First-principles data

r2SCAN ΔSCF predicts that an O atom (bonded to 3 Hf at 2.08 to 2.16 Å and 1 Ti at 2.23 Å; 2.9 Å from the defect's centre; 2.2 Å into the monoclinic HfO2(010) from the electrode's outer plane) at an O vacancy (2.2 Å into the monoclinic HfO2(010) from the electrode's outer plane) in a stack of MIM structure with a monoclinic HfO2(010) dielectric and TiN(001) electrodes (remark: atoms' shifts narrowly missed their lab check; one small model of the interface; the stack has a lower, rebuilt form; the shift's zero is unsure by a few tenths of an eV) has a core-level O 1s binding-energy shift (relative to the mean line 3 to 5.5 Å from the metal in the monoclinic HfO2(010) without the defect) of 0.23 eV.

r2SCAN ΔSCF gives an O atom (neighbours Ga at 1.92 Å (which has 4 O), In at 2.24 Å (5 O), In at 2.24 Å (6 O), In at 2.27 Å (6 O); 1.68 Å from the defect) at an O vacancy with one H 3.7 Å away (charge +1; as H on metal; the missing O was bonded to 3 In and 2 Zn; the metals nearest to the vacant site are Zn at 2.2 Å, In at 2.2 Å, In at 2.3 Å, In at 2.5 Å and Zn at 2.5 Å) in amorphous InGaZnO_x (In/Ga/Zn molar ratio 2/1/3) (remark: not checked against measurements; a learned potential made the glass; without the cell's charged background, about 0.2 eV higher per unit of positive charge) a core-level O 1s binding-energy shift (relative to its element's mean in the defect-free film) of 0.11 eV.

LAK ΔSCF on r2SCAN geometries predicts that an O atom (neighbours Ga at 1.84 Å (which has 4 O), Ga at 2.06 Å (5 O), In at 2.38 Å (6 O), In at 2.45 Å (6 O); 2.3 Å from the defect) at an O vacancy with one H 5.5 Å away (charge +1; as H on metal; the missing O was bonded to 1 In and 2 Ga; the metals nearest to the vacant site are Ga at 1.8 Å, Ga at 2.1 Å, In at 2.3 Å, Ga at 2.8 Å and Ga at 3.3 Å) in amorphous InGaZnO_x (In/Ga/Zn molar ratio 2/3/1) (remark: not checked against measurements; a learned potential made the glass; without the cell's charged background, about 0.2 eV higher per unit of positive charge) has a core-level O 1s binding-energy shift (relative to its element's mean in the defect-free film) of -0.01 eV.

HSE06 ΔSCF on r2SCAN+rVV10 geometries gives an O atom (bonded to H and C; donating an H bond to F) of intact adsorbed CF3COOH on fluorinated (-111) facet of m-HfO2 (θ_F = 18.3 nm⁻²) (adsorbed at an areal density of 0.76/nm²) (remark: not checked against measurements; the surface is metastable, as it has a lower form; a bond of the surface opens) a core-level O 1s binding-energy shift (relative to O bonded to H and C in gaseous CF3COOH) of -0.28 eV.

r2SCAN ΔSCF predicts that an O atom (neighbours Ga at 1.88 Å (which has 4 O), Zn at 1.99 Å (4 O), Zn at 2.00 Å (4 O), Zn at 2.08 Å (5 O)) in amorphous gallium-zinc oxide (1:5 Ga:Zn) (undefected host, quenched structure no. 5) (remark: not checked against measurements; a learned potential made the glass) has a core-level O 1s binding-energy shift (relative to its element's mean in the defect-free film) of 0.36 eV.

r2SCAN ΔSCF on HSE06 geometries predicts that an added O atom (bonded to 4 Hf at 2.02 to 2.59 Å; 2.8 Å into the amorphous HfO2 from the interface) at interstitial O (charge -2; 2.8 Å into the amorphous HfO2 from the interface) in a stack of a-HfO2 on a-SiO2 (remark: atoms' shifts narrowly missed their lab check; one small model of the interface; includes a wider rearrangement of the stack; atoms move off their sites) has a core-level O 1s binding-energy shift (relative to the mean line inside the amorphous HfO2 without the defect) of -1.02 eV.

HSE06 ΔSCF gives an O atom (bonded to 1 P at 1.69 Å, 1 Ge at 1.93 Å and 1 Hf at 2.30 Å; bonded to the added P; 0.1 Å into the amorphous HfO2 from the interface) at a Ge dangling bond (backed by two Ge and one O) with P in place of the Ge (charge 0; 0.3 Å into the Ge from the interface) in a stack of (001)Ge/HfO2 structure (remark: atoms' shifts narrowly missed their lab check; one small model of the interface; includes a wider rearrangement of the stack) a core-level O 1s binding-energy shift (relative to the mean line inside the amorphous HfO2 without the defect) of 2.41 eV.

LAK ΔSCF on r2SCAN geometries gives an O atom (bonded to 3 Zr at 2.15 to 2.46 Å and 1 Pt at 2.16 Å; 2.2 Å into the amorphous ZrO2 from the electrode's outer plane) in a stack of amorphous ZrO2 between Pt(111) electrodes (remark: atoms' shifts narrowly missed their lab check; one small model of the interface; the shift's zero is unsure by a few tenths of an eV) a core-level O 1s binding-energy shift (relative to the mean line 3 to 5.5 Å from the metal in the amorphous ZrO2) of 0.31 eV.

r2SCAN ΔSCF on r2SCAN+rVV10 geometries predicts that an O atom (bonded to H and Si, and to Mo of the surface) of intact adsorbed SiMe3(OH) on Mo(110) (clean surface) (adsorbed at an areal density of 0.89/nm²) (remark: not checked against measurements) has a core-level O 1s binding-energy shift (relative to O bonded to H and Si in gaseous SiMe3(OH), after adding the adsorbate-free surface's work function) of -0.72 eV, an initial-state part of the O 1s shift (relative to O bonded to H and Si in gaseous SiMe3(OH), after adding the adsorbate-free surface's work function) of 2.39 eV and a final-state (screening) part of the O 1s shift (relative to O bonded to H and Si in gaseous SiMe3(OH), after adding the adsorbate-free surface's work function) of -3.11 eV.

PBEsol ΔSCF on HSE06 geometries gives an O atom (bonded to 2 Zr at 2.01 to 2.25 Å and 1 Hf at 2.08 Å; 2.4 Å from the defect's centre; 3.1 Å into the orthorhombic Hf0.5Zr0.5O2 from the interface) at an O vacancy (charge +2; 4.5 Å into the orthorhombic Hf0.5Zr0.5O2 from the interface) in a stack of o-Hf0.5Zr0.5O2(100) on a-SiO2 (remark: atoms' shifts narrowly missed their lab check; one small model of the interface; the alloy is an ordered stand-in; includes a wider rearrangement of the stack) a core-level O 1s binding-energy shift (relative to the mean line inside the orthorhombic Hf0.5Zr0.5O2 without the defect) of 0.09 eV, an initial-state part of the O 1s shift (relative to the mean line inside the orthorhombic Hf0.5Zr0.5O2 without the defect) of 0.15 eV and a final-state (screening) part of the O 1s shift (relative to the mean line inside the orthorhombic Hf0.5Zr0.5O2 without the defect) of -0.06 eV.

LAK ΔSCF on r2SCAN geometries predicts that an O atom (of a hydroxyl; neighbours Ga at 1.88 Å (which has 4 O), Ga at 1.88 Å (4 O); H at 1.015 Å; 1.01 Å from the defect) at interstitial H (charge +1; as a hydroxyl; nearest metals Ga at 2.4 Å, Ga at 2.6 Å, Zn at 2.6 Å, Ga at 2.6 Å and Zn at 3.2 Å) in amorphous gallium-zinc oxide (2:1 Ga:Zn) (remark: a learned potential made the glass; without the cell's charged background, about 0.2 eV higher per unit of positive charge) has a core-level O 1s binding-energy shift (relative to its element's mean in the defect-free film) of 1.59 eV.

r2SCAN ΔSCF predicts that a complex of a Zn substitutional on In and a Si substitutional on In in cubic In2O3 (charge 0, on the In site with 6 O at 2.13 to 2.23 Å, atom: O with 1 Si at 1.65 Å and 2 In at 2.33 Å, 1.7 Å from the defect) (remark: such values missed their lab check) has a core-level O 1s binding-energy shift (relative to the perfect crystal) of 0.15 eV, an initial-state part of the O 1s shift (relative to the perfect crystal) of -0.34 eV and a final-state (screening) part of the O 1s shift (relative to the perfect crystal) of 0.49 eV.

r2SCAN ΔSCF on HSE06 geometries gives an O atom (bonded to 1 Ga at 1.82 Å, 1 Zn at 1.87 Å and 1 In at 2.11 Å; 3.9 Å from the defect's centre; 4.3 Å into the amorphous InGaZn4O7 from the interface) at C on O's site with added H (charge -1; 1.6 Å into the amorphous InGaZn4O7 from the interface) in a stack of a-Al2O3 on a-InGaZn4O7 (remark: atoms' shifts narrowly missed their lab check; one small model of the interface) a core-level O 1s binding-energy shift (relative to the mean line inside the amorphous InGaZn4O7 without the defect) of -0.46 eV.

r2SCAN ΔSCF predicts that an O atom (neighbours In at 2.10 Å (which has 6 O), In at 2.18 Å (6 O), In at 2.20 Å (4 O), In at 2.22 Å (6 O); 2.53 Å from the defect) at interstitial H (charge -1; as H on metal; nearest metals In at 1.8 Å, In at 2.3 Å, Ga at 2.5 Å, In at 3.2 Å and Ga at 3.5 Å) in amorphous indium-gallium oxide (2:1 In:Ga) (remark: not checked against measurements; a learned potential made the glass; usually not the lowest form at this charge; without the cell's charged background, about 0.2 eV higher per unit of positive charge) has a core-level O 1s binding-energy shift (relative to its element's mean in the defect-free film) of -0.65 eV.

HSE06 ΔSCF on r2SCAN geometries predicts that an O atom (of a hydroxyl; neighbours Zn at 2.04 Å (which has 4 O), In at 2.19 Å (5 O), In at 2.48 Å (6 O); H at 0.981 Å; 0.98 Å from the defect) at interstitial H (charge -1; as a hydroxyl; nearest metals Zn at 2.6 Å, In at 2.7 Å, In at 3.0 Å, In at 3.1 Å and In at 3.1 Å) in amorphous In-Ga-Zn oxide (In:Ga:Zn = 2:1:1) (remark: a learned potential made the glass; metals trap two of the electrons, and in HSE06 such forms are almost never as stable as charge +1; includes a lasting rearrangement of the glass; without the cell's charged background, about 0.2 eV higher per unit of positive charge) has a core-level O 1s binding-energy shift (relative to its element's mean in the defect-free film) of 1.42 eV.

r2SCAN ΔSCF predicts that the O atom (of those within 4 Å) whose 1s level changes most at an O vacancy holding one H (charge -1; with two electrons trapped on metals) in amorphous InGaZnO_x (In/Ga/Zn molar ratio 1/3/2) (remark: not checked against measurements; a learned potential made the glass; without the cell's charged background, about 0.2 eV higher per unit of positive charge; some sites may ionize in a larger cell; some sites aren't minima in HSE06; some sites include a lasting rearrangement of the glass; most sites are probably less stable than at charge +1) has a core-level O 1s binding-energy shift (relative to its element's mean in the defect-free film, mean over 26 sites) of -0.41 eV, a core-level O 1s binding-energy shift (relative to its element's mean in the defect-free film, lowest of 26 sites) of -1.13 eV, a core-level O 1s binding-energy shift (relative to its element's mean in the defect-free film, highest of 26 sites) of 0.42 eV, a core-level O 1s binding-energy shift (relative to its element's mean in the defect-free film, mean over the 7 sites where it's bonded to 2 Ga and 1 Zn) of -0.23 eV, a core-level O 1s binding-energy shift (relative to its element's mean in the defect-free film, mean over the 3 sites where it's bonded to 1 Ga and 2 Zn) of -0.65 eV and a core-level O 1s binding-energy shift (relative to its element's mean in the defect-free film, mean over the 3 sites where it's bonded to 1 In and 2 Ga) of -0.29 eV.

r2SCAN ΔSCF gives Zn on Cu's site in Cu2O (space group Pn-3m) (charge -1, atom: O with 3 Cu at 1.83 to 1.88 Å and 1 Zn at 1.98 Å, 2.0 Å from the defect) (remark: such values missed their lab check; less sure, as charge may have moved towards the hole) a core-level O 1s binding-energy shift (relative to the perfect crystal) of -1.07 eV and a final-state (screening) part of the O 1s shift (relative to the perfect crystal) of -0.28 eV.

r2SCAN ΔSCF on r2SCAN+rVV10 geometries gives an O atom (bonded to 3 Cu of the surface) of the adsorbed product of the step OH* → O* + H* (earlier: OH is adsorbed alone) on Cu(111) (clean surface) (adsorbed at an areal density of 1.14/nm²) (remark: not checked against measurements; the product may have lower forms) a core-level O 1s binding-energy shift (relative to O bonded to 2 H in gaseous H2O, after adding the adsorbate-free surface's work function) of -6.41 eV, an initial-state part of the O 1s shift (relative to O bonded to 2 H in gaseous H2O, after adding the adsorbate-free surface's work function) of 0.12 eV and a final-state (screening) part of the O 1s shift (relative to O bonded to 2 H in gaseous H2O, after adding the adsorbate-free surface's work function) of -6.53 eV.

r2SCAN ΔSCF on r2SCAN+rVV10 geometries gives an O atom (bonded to C and Ti, and to Si of the surface; one of 2 alike) of intact adsorbed Ti(OiPr)4 on bare β-Si3N4(0001) (coverage 0.67 per nm²) (remark: not checked against measurements; the surface is metastable, as it has a lower form) a core-level O 1s binding-energy shift (relative to O bonded to C and Ti in gaseous Ti(OiPr)4) of 2.04 eV, an initial-state part of the O 1s shift (relative to O bonded to C and Ti in gaseous Ti(OiPr)4) of 2.84 eV and a final-state (screening) part of the O 1s shift (relative to O bonded to C and Ti in gaseous Ti(OiPr)4) of -0.80 eV.

LAK ΔSCF on r2SCAN geometries gives an O atom (neighbours In at 2.05 Å (which has 5 O), In at 2.09 Å (6 O), In at 2.13 Å (6 O); 2.41 Å from the defect) at interstitial H (charge -1; as H on metal; nearest metals Zn at 1.7 Å, In at 1.9 Å, In at 2.2 Å, In at 2.8 Å and In at 3.2 Å) in amorphous InGaZnO_x (In/Ga/Zn molar ratio 3/1/2) (remark: not checked against measurements; a learned potential made the glass; usually not the lowest form at this charge; without the cell's charged background, about 0.2 eV higher per unit of positive charge) a core-level O 1s binding-energy shift (relative to its element's mean in the defect-free film) of -0.54 eV.

LAK ΔSCF on r2SCAN geometries predicts that an O atom (neighbours Ga at 1.81 Å (which has 4 O), Zn at 1.88 Å (4 O), Zn at 2.05 Å (4 O); 2.63 Å from the defect) at an O vacancy (charge +2; the missing O was bonded to 2 In and 1 Ga; nearest metals In at 2.3 Å, Ga at 2.7 Å, In at 2.8 Å, Ga at 3.1 Å and Ga at 3.3 Å) in amorphous InGaZnO_x (In/Ga/Zn molar ratio 1/4/1) (remark: not checked against measurements; a learned potential made the glass; without the cell's charged background, about 0.2 eV higher per unit of positive charge) has a core-level O 1s binding-energy shift (relative to its element's mean in the defect-free film) of -0.44 eV.

PBEsol ΔSCF on HSE06 geometries gives an O atom (bonded to 2 Si at 1.64 Å with an angle of 142°; 2.1 Å from the defect's centre; at the Si/SiO2 interface at the channel's lower face) at a Si dangling bond (backed by two Si and one O) with added Cl (charge 0; 0.4 Å into the amorphous SiO2 from the Si/SiO2 interface at the channel's lower face) in a stack of La-doped HfO2/SiO2 gate stack on Si(001) (remark: atoms' shifts narrowly missed their lab check; one small model of the interface) a core-level O 1s binding-energy shift (relative to the mean line inside the amorphous SiO2 on the channel's upper face without the defect) of -1.13 eV, an initial-state part of the O 1s shift (relative to the mean line inside the amorphous SiO2 on the channel's upper face without the defect) of -0.07 eV and a final-state (screening) part of the O 1s shift (relative to the mean line inside the amorphous SiO2 on the channel's upper face without the defect) of -1.06 eV.

HSE06 ΔSCF on r2SCAN geometries predicts that an O atom (neighbours Ga at 1.92 Å (which has 6 O), In at 2.03 Å (4 O), In at 2.20 Å (6 O); 3.03 Å from the defect) at an O vacancy (charge 0; the missing O was bonded to 1 In and 2 Ga; nearest metals In at 1.3 Å, Ga at 1.6 Å, In at 3.5 Å, Ga at 3.5 Å and Ga at 3.5 Å) in amorphous In-Ga oxide (In:Ga = 1:1) (remark: not checked against measurements; a learned potential made the glass; includes a lasting rearrangement of the glass) has a core-level O 1s binding-energy shift (relative to its element's mean in the defect-free film) of -0.43 eV.

HSE06 ΔSCF on r2SCAN+rVV10 geometries gives an O atom (in a molecule with no bond to the surface; bonded to C and Si; accepting an H bond from O; one of 2 alike) of intact adsorbed Si(nPr)(OMe)3 on amorphous SiO2 with 4.1 OH per nm² (coverage 0.69 per nm²) (remark: not checked against measurements; one small patch, and a learned potential made the glass; the surface is metastable, as it has a lower form) a core-level O 1s binding-energy shift (relative to O bonded to C and Si in gaseous Si(nPr)(OMe)3) of 0.32 eV.

r2SCAN ΔSCF gives an O atom (of a hydroxyl; neighbours Ga at 1.85 Å (which has 4 O), Zn at 2.10 Å (4 O), Zn at 2.23 Å (3 O); H at 1.017 Å; 1.02 Å from the defect) at interstitial H (charge -1; as a hydroxyl; nearest metals Ga at 2.2 Å, Zn at 2.4 Å, Zn at 2.5 Å, Ga at 2.5 Å and Zn at 2.6 Å) in amorphous InGaZnO_x (In/Ga/Zn molar ratio 1/2/1) (remark: a learned potential made the glass; metals trap two of the electrons, and in HSE06 such forms are almost never as stable as charge +1; includes a lasting rearrangement of the glass; without the cell's charged background, about 0.2 eV higher per unit of positive charge) a core-level O 1s binding-energy shift (relative to its element's mean in the defect-free film) of 0.72 eV.

PBEsol ΔSCF on HSE06 geometries gives an O atom (bonded to 1 H at 1.02 Å and 2 Ga at 1.86 to 2.02 Å; bonded to the added H; 4.2 Å into the amorphous InGaZnO4 from the interface) at a Ga vacancy with added H (charge -2; 3.0 Å into the amorphous InGaZnO4 from the interface) in a stack of a-SiO2 on a-InGaZnO4 (remark: atoms' shifts narrowly missed their lab check; one small model of the interface; includes a wider rearrangement of the stack) a core-level O 1s binding-energy shift (relative to the same atom without the defect) of -0.07 eV, an initial-state part of the O 1s shift (relative to the same atom without the defect) of -0.40 eV and a final-state (screening) part of the O 1s shift (relative to the same atom without the defect) of 0.33 eV.

r2SCAN ΔSCF gives an O atom (of a hydroxyl; neighbours Zn at 1.99 Å (which has 4 O), Zn at 2.01 Å (4 O), Zn at 2.03 Å (5 O); H at 0.985 Å; 0.99 Å from the defect) at interstitial H (charge +1; as a hydroxyl; nearest metals Zn at 2.4 Å, Zn at 2.4 Å, Zn at 2.4 Å, Ga at 2.6 Å and Zn at 2.8 Å) in amorphous gallium-zinc oxide (1:2 Ga:Zn) (remark: a learned potential made the glass; includes a lasting rearrangement of the glass; without the cell's charged background, about 0.2 eV higher per unit of positive charge) a core-level O 1s binding-energy shift (relative to its element's mean in the defect-free film) of 0.80 eV.

HSE06 ΔSCF on r2SCAN geometries gives a complex of a Ti substitutional on Zr and a Ga substitutional on Zr in monoclinic ZrO2 (space group P2_1/c) (charge -1, atom: O with 1 Ti at 1.99 Å, 2 Zr at 2.15 to 2.21 Å and 1 Ga at 2.47 Å, 2.0 Å from the defect) (remark: such values missed their lab check) a core-level O 1s binding-energy shift (relative to the same site in the perfect crystal) of -0.61 eV and a core-level O 1s binding-energy shift (relative to the mean over O's sites in the perfect crystal) of -0.36 eV.

HSE06 ΔSCF on r2SCAN geometries gives an O atom (neighbours Zn at 1.93 Å (which has 3 O), In at 2.03 Å (5 O), In at 2.11 Å (5 O); 3.52 Å from the defect) at an O vacancy holding one H (charge +1; as H on metal; the missing O was bonded to 3 In and 1 Zn; nearest metals In at 2.2 Å, In at 2.3 Å, Zn at 2.7 Å, In at 2.7 Å and Zn at 3.6 Å) in amorphous InGaZnO_x (In/Ga/Zn molar ratio 10/1/1) (remark: not checked against measurements; a learned potential made the glass; without the cell's charged background, about 0.2 eV higher per unit of positive charge) a core-level O 1s binding-energy shift (relative to its element's mean in the defect-free film) of 0.28 eV.

HSE06 ΔSCF on r2SCAN geometries predicts that a complex of a vacancy on the Be sublattice and a B substitutional on Be in wurtzite BeO (space group P6_3mc) (charge -1, atom: O with 3 Be at 1.53 to 1.55 Å, 1.8 Å from the defect) (remark: such values missed their lab check) has a core-level O 1s binding-energy shift (relative to the perfect crystal) of -2.22 eV.

HSE06 ΔSCF on r2SCAN+rVV10 geometries predicts that an O atom (in AlClHO; bonded to H and Al; accepting an H bond from O) of the adsorbed product of the step O-AlMeCl* + H2O → O-AlCl(OH)* + CH4 (earlier: AlMe2Cl monomer binds at O-H and loses Me as CH4) on hydroxylated h-La2O3(0001) with 10.0 OH nm⁻² (adsorbed at an areal density of 0.83/nm²) (remark: its lab check passed, but had no case like this; one of several forms of this termination; the surface is metastable, as it has a lower form; the substrate's O line converged slowly; the product may have lower forms; a little less sure, as it converged slowly) has a core-level O 1s binding-energy shift (relative to the substrate's own line) of 3.56 eV.

PBEsol ΔSCF on HSE06 geometries predicts that an O atom (bonded to 2 Si at 1.63 Å with an angle of 122°; 4.3 Å from the defect's centre; 3.1 Å into the amorphous SiO2 from the interface at the Si face (0001) of 4H-SiC) at an O vacancy (charge 0; 5.4 Å into the amorphous SiO2 from the interface at the C face (000-1) of 4H-SiC) in a stack of nitrided SiO2 on the polar faces of 4H-SiC (remark: atoms' shifts narrowly missed their lab check; one small model of the interface) has a core-level O 1s binding-energy shift (relative to the same atom without the defect) of -0.06 eV, an initial-state part of the O 1s shift (relative to the same atom without the defect) of -0.04 eV and a final-state (screening) part of the O 1s shift (relative to the same atom without the defect) of -0.02 eV.